LuWN2 (111) in No. 62
functional: r²SCAN+rVV10
work function: 3.63 eV